* ordered BeSn0.5Ge0.5P2 in I-4: PBEsol bulk modulus 83 GPa
* W6Al2GaC3 in Cm: SevenNet-0 (machine-learned potential) bulk modulus 197 GPa